DFT results

[PET-MAD corrected by r2SCAN, by classical dynamics at 300 K] TaSi (Immm), temperature: 1600: coefficient of linear thermal expansion (CLTE) at 300 K from MD simulations using a DFT-corrected machine-learning potential = 5.6 ppm/°C